Calculations on wurtzite AlN with Zn on 16.7% of the cation sites and Zr on 16.7% of the cation sites ((0001) film at +1% biaxial strain, one quasi-random Al32Zn8Zr8N48 cell, single domain) with r2SCAN+rVV10 yield a clamped-ion piezoelectric constant e33 of -0.56 C/m², an internal-strain part of the piezoelectric constant e33 of 2.93 C/m² and a clamped-ion elastic constant C33 of 393 GPa.
Calculations on wz-GaN alloyed with As at an anion fraction of 8.33% (monodomain state, Ga48N44As4 cell at its equilibrium lattice parameters) with r2SCAN+rVV10 yield a clamped-ion piezoelectric constant e33 of -0.84 C/m², an internal-strain part of the piezoelectric constant e33 of 1.60 C/m² and a clamped-ion elastic constant C33 of 427 GPa.
Calculations on polar orthorhombic (Pca21) ZrO2 with Lu on 6.25% of the cation sites and compensating vacancies on 1.56% of the O sites ((001) film at 0% biaxial strain, one quasi-random Zr30Lu2O63 cell, single domain, axis 1 the long one and 3 along the polarization as counted from fluorite) with r2SCAN+rVV10 yield a clamped-ion piezoelectric constant e33 of 0.61 C/m², an internal-strain part of the piezoelectric constant e33 of -2.05 C/m² and a clamped-ion elastic constant C33 of 418 GPa.
Calculations on polar orthorhombic (Pca21) HfO2 with Lu on 12.5% of the cation sites and Nb on 12.5% of the cation sites (stress-free, one quasi-random Hf24Lu4Nb4O64 cell, single domain, axis 1 the long one and 3 along the polarization as counted from fluorite) with r2SCAN+rVV10 yield a clamped-ion piezoelectric constant e33 of 0.63 C/m², an internal-strain part of the piezoelectric constant e33 of -2.10 C/m² and a clamped-ion elastic constant C33 of 443 GPa.